single Mo interstitial in densified amorphous SiO$_2$, charge state +2, averaged over the lowest-energy site in each cell by r²SCAN (remark: this method missed its lab check; the glass is a bond-switching model) -> distance from Mo to its nearest neighbor 2.10 Å
Nb (space group Im-3m), Mo on Nb's site at the 1/2⟨111⟩ screw dislocation, Burgers vector 1/2⟨111⟩, line along ⟨111⟩, one defect per 8.5 Å of line by PBEsol -> distance between Mo and its closest neighboring atom at the core 2.69 Å, Löwdin Q(Mo), core site 0.09 e, distance of the lowest-energy site from the dislocation core centre 8.9 Å, excess Voronoi cell volume at its preferred segregation site in the solute-free core -0.6 %
an extra Mo atom in amorphous Y2O3, charge +3, mean over cells' lowest sites by r²SCAN (remark: this method missed its lab check; a learned potential made the glass) -> distance from Mo to its nearest neighbor 2.09 Å